r²SCAN gives an O atom (bonded to 3 Ga; 3.31 Å from the defect) at an O vacancy holding two H (charge 0; as two H on metals; the missing O was bonded to 1 Ga and 2 Zn; nearest metals Zn at 1.7 Å, Ga at 2.2 Å, Zn at 2.6 Å, Zn at 3.3 Å and Ga at 3.7 Å) in amorphous InGaZnO4 of low density (5.53 g/cm³) (remark: not checked against measurements; a learned potential made the glass; includes a lasting rearrangement of the glass; with the core hole its sign may differ) an initial-state O 1s binding-energy shift (relative to its element's mean in the defect-free film) of -0.23 eV and an initial-state O 1s binding-energy shift (relative to the same atom without the defect) of -0.07 eV.